Computed values

Formula, Symmetry, Case, Theory, Remark, Magnetic moment [μB per atom]
V4Ru3Co intermetallic, P4/mmm, "(110)-oriented surface, 6.3-Å-thick slab", r2SCAN, doubtful, 0.3
sanguite (KCuCl3), P21/c, -, vdW-DF2, not the ground state, 0.2
hexagonal UPt3 (10-10) surface, -, 9.8-Å-thick slab, PBEsol, -, 0.3
magnesium scandium manganese sulfide (Mg2Sc2MnS6), -, "(110) thin film, film thickness ~10 Å, plane indexed on the ordered lattice", PBEsol, -, 0.5
RhCo3Pt, -, "(11-20) film, about 8 Å thick, with Cu for the outermost Rh", HISS, -, 1.4
ruthenium thallium fluoride (RuTlF6), R-3m, "(11-20)-oriented surface, 3.9-Å-thick slab", HISS, -, 0.4
double perovskite La2FeCoO6 (11-20) surface, R-3, 5.4-Å-thick slab, PBEsol, -, 0.5
lacunar spinel V4GeSe8, -, -, PBEsol, -, 0.3
palladium telluride (PdTe), -, "(11-20) thin film, thickness ≈ 10 Å, Fe substituted for the outermost Pd", TM, -, 0.4
plutonium germanide (PuGe3), Pm-3m, -, PBEsol+SOC, not the ground state, 1.0
CrFe2Rh3 intermetallic, Cmmm, "(010)-oriented surface, 11.2-Å-thick slab", optB88-vdW, doubtful, 1.1
Hf2Co4Ga3, C2/m, -, PBEsol, -, 0.1
Nd2Ni2Al intermetallic, Immm, "(100)-oriented surface, 4.1-Å-thick slab", PBEsol, -, 1.5
FeCoAl2 intermetallic, -, "(110) thin film, thickness ≈ 8 Å, Pt substituted for the outermost Co", PBEsol, -, 0.2
Hf2VPt intermetallic, P4/mmm, "(110)-oriented surface, 9.2-Å-thick slab", vdW-DF2, -, 0.2
Mo3Co intermetallic, Pm-3n, -, LDA, -, 0.2
Ba2CoN2, C2/m, "(010) surface, 11.2 Å film", vdW-DF-cx, -, 0.2
Co2Pt intermetallic, Pnma, "(100)-oriented surface, 10.3-Å-thick slab", mBEEF, -, 1.4
tungsten vanadium tin sulfide (W2VSnS8), Imm2, -, r2SCAN, -, 0.1
palladium chromium oxide (PdCrO4), I41md, "(110)-oriented surface, 6.7-Å-thick slab", PBEsol, -, 0.1
Pd3NiZn2, Cmmm, -, HSE06, -, 0.2
Zr4Nb2Fe3Zn3 intermetallic, C2/m, -, vdW-DF-C09, -, 0.2
thallium iron sulfide (TlFeS2), C2/m, "(100)-oriented surface, 5.0-Å-thick slab", r2SCAN+rVV10, -, 0.8
barium cobalt arsenide (BaCo6As4), I4/mmm, "(101)-oriented surface, 7.4-Å-thick slab", PBEsol, -, 0.2